Calculated properties

At the r2SCAN level, jervisite (NaScSi2O6) shows a formation energy per atom of -3.16 eV/atom.
At the Boltzmann equation in PET-MAD (on a structure that the potential relaxed and DFT didn't) level, orthorhombic KZn2F5 (Cmmm, No. 65) (temperature: 300) shows a directionally averaged lattice contribution to the thermal conductivity at room temperature (MLFF + BTE) of 3.30 W/(m·K), a maximum directional lattice thermal conductivity κ_lat at room temperature (BTE with MLIP force constants) of 5.10 W/(m·K), a phonon thermal conductivity κph in the direction where it is lowest, from the Boltzmann equation with an ML potential at room temperature of 2.00 W/(m·K), a MLIP-based Boltzmann-transport lattice thermal conductivity anisotropy (highest/lowest direction) at room temperature of 2.52, a directionally averaged lattice thermal conductivity κL of the isotopically pure crystal at room temperature from the phonon BTE with an ML potential of 3.30 W/(m·K) and a mode-averaged relative phonon linewidth ⟨Γ/ω⟩ (MLFF + BTE, 300 K) of 5.3 %.